With HSE, we obtain for pre-perovskite PbTiO3 a calculated lowest direct bandgap of 3.655 eV.